hexagonal Mg3PdAu2Ga3 [P-62m] / r2SCAN meta-GGA / width of the hyperbolic frequency range: 0.00 eV / mean imaginary dielectric constant ε₂ due to interband transitions at wavelengths of 800 to 2500 nm: 45
tetragonal Sr2Au3Sn4Ge [P-4m2] / r2SCAN meta-GGA / abs. cross section per particle volume (small sphere in water, 400–700 nm): 16 μm²/μm³ / abs. cross section per particle volume (small sphere in water, 700–1350 nm): 5.8 μm²/μm³
orthorhombic Ce2Ru2Pb [Cmmm], ruthenium-99 Mössbauer spectra / r2SCAN meta-GGA / Ru Mössbauer isomer shift with respect to ruthenium metal: -0.09 mm/s / electric quadrupole interaction parameter eQV_zz for ruthenium: -1.24 mm/s / main component Vzz of the EFG tensor at Ru: -16.1 ×10²¹ V/m² / ηQ(Ru): 0.32
tetragonal RhPdGa2 [P4/mmm] / r2SCAN meta-GGA / optical reflectivity R at 450 nm: 43 % / optical reflectivity R at 550 nm: 46 % / optical reflectivity R at 633 nm: 52 % / optical reflectivity R at 650 nm: 53 %
monoclinic AgScP2O7 [P21/c] / r2SCAN meta-GGA / ΔHf: -2.52 eV per atom
orthorhombic ordered ZnBr1.5Cl0.5 [Pmm2] / r²SCAN+rVV10 / single-crystal elastic constant C11: 61.4 GPa / single-crystal elastic constant C12: 2.7 GPa / single-crystal elastic constant C13: 12.9 GPa / single-crystal elastic constant C22: 57.5 GPa / single-crystal elastic constant C23: 12.4 GPa / single-crystal elastic constant C33: 20.5 GPa
LaYNi2Al4 [Amm2] / r2SCAN meta-GGA / bulk modulus: 87 GPa
La2MnPt3Si4 [P-4m2] / r2SCAN meta-GGA / bulk modulus: 133 GPa
rhombohedral Sc4Ir2CuZn [R-3m] / r2SCAN meta-GGA / magnitude of CQ(Zn): 0.666 MHz / position of the highest-frequency peak in the zinc NQR spectrum: 0.200 MHz
monoclinic Pd8Si2Bi [C2/m] / r2SCAN meta-GGA / ε2 at 0.5 eV excluding the intraband (Drude) term: 72 / ε2 at 0.75 eV excluding the intraband (Drude) term: 40 / ε2 at 1 eV excluding the intraband (Drude) term: 28 / ε2 at 1.25 eV excluding the intraband (Drude) term: 21 / ε2 at 1.5 eV excluding the intraband (Drude) term: 21 / ε2 at 2 eV excluding the intraband (Drude) term: 17
tetragonal LaZn2Si2 [I4/mmm] / r2SCAN meta-GGA / N_5d(EF) of La in states/(eV·La atom): 0.66 / N_4f(EF) of La in states/(eV·La atom): 0.13 / N_3d(EF) of Zn in states/(eV·Zn atom): 0.015 / N_3p(EF) of Si in states/(eV·Si atom): 0.24
tetragonal Pt2RhIn [P4/mmm] / r2SCAN meta-GGA / unscreened Drude plasma energy: 5.90 eV / minimum unscreened plasma energy over polarizations: 5.36 eV / lowest plasmon frequency: 22.60 eV / plasmonic FOM (−Re ε/Im ε) at 633 nm: 0.05 / percentage of solar radiation absorbed by an opaque slab: 35 % / visible light transmittance of a 10 nm film: 17 %